[GGA-PBEsol] In4PdNi in #123: volume = 20.3 Å³/atom
[r2SCAN meta-GGA] Heusler GaMnCo2, +1.6% uniaxial strain parallel to [110]: density of states within about 0.2 eV of the Fermi level = 0.697 states/eV per atom, mean Fermi velocity = 2.283 10⁵ m/s, spin polarisation near the Fermi level = 11.62 %, largest spin moment on one atom = 3.026 μB, energy relative to the unstrained cell = 2.550 meV/atom, uniaxial stress, positive in tension = 4.180 GPa; vs expt.: unstrained GaMnCo2 (L21, Fm-3m): ordered moment 3 μB (for Mn)
[r2SCAN+D4] LiSrTlCl6 in P312: volume = 26.6 Å³/atom
[GGA-PBEsol] CuTa3 in #65: bulk modulus = 197 GPa
[HSE06 hybrid DFT] InAg2BSe4 in #82: computed band gap = 1.51 eV
[DFT-LDA] Al7Sb in #187: volume = 17.7 Å³/atom
[PET-OMAD-S (machine-learned potential)] Cu2CdGeTe4 in I-42m: lowest optical phonon at the zone centre (negative if imaginary) = 41.86 cm⁻¹
[vdW-DF3-opt1] C in #166, +2.4% shear deformation between [1-100] and [0001]: computed band gap = 0.00 eV; vs expt.: unstrained C (diamond, Fd-3m): band gap 5.5 eV (298 K)